DFT results

Compound & Symmetry & Functional & Remark & Calculated band gap [eV] \\
\hline
As1 Nd1 O3 & P21/m & HSE06 & 4f levels left out & 3.90 \\